When Mg3Cd2ZnTe6 (P-4m2, tetragonal) is calculated with GLLB-SC, the orientationally averaged effective hole mass (harmonic average) is 0.355 m_0.